{"formula": "trigonal Cs3SbAsBr9", "sg": "P3m1, #156", "xc": "GGA-PBE", "reciprocal of the direction-averaged inverse hole effective mass [mₑ]": 1.373}